Calculated properties

Formula	Space group	Case	Functional	Remark	ΔE_sub [eV]
tetragonal AsGa3Sb2	I-4m2	Sn substituting for As (Sn_As), site fraction 1/5	PBE+D3	-	0.89
trigonal Al2C2Cr3Zr	P3m1	vanadium substituting for Cr (site 1 of 3), site fraction 1/12	DFT (PBEsol)	-	-0.68
triclinic SSb2Te2	P1	Ge substituting for Sb (Ge_Sb) (site 4 of 6), site fraction 1/12	MACE-MPA-0+D3(BJ) (machine-learned potential)	-	0.02
hexagonal Ag3Cu2In	P-6m2	Au substituting for Ag (Au_Ag) (next to 12 Ag), site fraction 1/12	DFT (PBEsol)	-	-0.20
trigonal Pd2Pt	P-3m1	Co substituting for Pd (Co_Pd) (next to 12 Pd), site fraction 1/16	PET-OMat-S (machine-learned potential)	-	0.11
δ′-NTi2	-	C substituting for N (C_N), site fraction 1/10	DFT (PBEsol)	-	2.27
InTe-II	-	Cl substituting for Te (Cl_Te), site fraction 1/16	PET-OMAD-S (machine-learned potential)	-	-0.58
tetragonal GeMgP2	I-42d	Al substituting for Ge (Al_Ge), site fraction 1/8	BLYP	doubtful: it includes the strain energy of another functional's geometry	-0.65
defect chalcopyrite Ga2Te4Zn	I-4	Pb substituting for Ga (Pb_Ga) (site 1 of 2), site fraction 1/10	rev-vdW-DF2	doubtful: it includes the strain energy of another functional's geometry	1.02
BiSb3S2Te4	Cm	In substituting for Sb (site 3 of 3), 1 in 9	PBE+D3(BJ)	doubtful	-0.48
hexagonal AlNTi2	P63/mmc	In substituting for Al (In_Al), site fraction 1/8	r2SCAN meta-GGA	-	0.44
cubic Se3TeZn4	P-43m	S substituting for Te (S_Te), site fraction 1/4	PBE+D3	doubtful: it includes the strain energy of another functional's geometry	-1.28
3C-GaP	-	Pb substituting for Ga (Pb_Ga), site fraction 1/16	DFT (PBEsol)	doubtful: it includes the strain energy of another functional's geometry	2.27
SnSi4C5	R3m	Bi substituting for Si (site 3 of 4), 1 in 16	PET-OMat-S (machine-learned potential)	-	4.53
zincblende SZn	-	As substituting for S (As_S), site fraction 1/16	DFT (PBE)	-	2.52
tetragonal MgO2Zn	P4/mmm	Cu substituting for Zn (Cu_Zn), doped at 1 in 8, biaxially strained by -1.5% in the (001) plane	DFT-LDA	doubtful: it includes the strain energy of another functional's geometry	2.27
TaMoS2Se2	P-6m2	As substituting for S, 1 in 8	vdW-DF-cx	doubtful: it includes the strain energy of another functional's geometry	2.58
GeSb2Se2Te2	-	Bi substituting for Te (Bi_Te) (site 1 of 2) in a sheet, site fraction 1/8	rVV10	-	0.73
w-BN	P63mc	P substituting for N, 1 in 24	DFT (PBEsol)	-	6.68
tetragonal Al6MoNb	P4/mmm	Si substituting for Al (Si_Al) (next to 8 Al and 4 Mo), site fraction 1/24	DFT (PBEsol)	doubtful: it includes the strain energy of another functional's geometry	0.19
monoclinic As2Pd	C2/c	Pt substituting for Pd (Pt_Pd), site fraction 1/18	PET-MAD-S 1.6 (machine-learned potential)	-	-0.25
rocksalt HfN	Fm-3m	O substituting for N (O_N), site fraction 1/16	DFT (PBE)	-	-1.01
trigonal Cd2HgS2Te	P3m1	P substituting for S (P_S) (next to 3 Cd and 1 Hg), site fraction 1/8	r2SCAN meta-GGA	-	1.45
Cd2SeTe	P3m1	P substituting for Te, 1 in 9	r2SCAN meta-GGA	doubtful: it includes the strain energy of another functional's geometry	1.62
TiMoS4	P-6m2	Sb substituting for S (next to 3 Mo), 1 in 16	PBE+D3(BJ)	-	2.02
Pt2SSe3	P3m1	Sb substituting for Se (site 1 of 3), 1 in 12	PBE+D3(BJ)	-	0.27
cubic OSZr	P213	Cl substituting for S (Cl_S), site fraction 1/8	WC	doubtful: it includes the strain energy of another functional's geometry	0.63
zincblende CdSe	-	Zn substituting for Cd (Zn_Cd), site fraction 1/16	PET-OMat-S (machine-learned potential)	-	-0.10
LaCu2Ge2	I4/mmm	Zn substituting for Ge, 1 in 10	DFT (PBEsol)	doubtful: it includes the strain energy of another functional's geometry	0.96
trigonal NbS2Se2W	P3m1	N substituting for Se (N_Se) (next to 3 Nb), site fraction 1/8	PBE+D3(BJ)	-	0.96
t-Te	-	substitutional P atom (P_Te), site fraction 1/27	DFT-LDA	doubtful: it includes the strain energy of another functional's geometry	0.73
tetragonal AlLaO4Sr	I4mm	Pb substituting for Al (Pb_Al), site fraction 1/5	PET-OMat-S+D3(BJ) (machine-learned potential)	-	8.41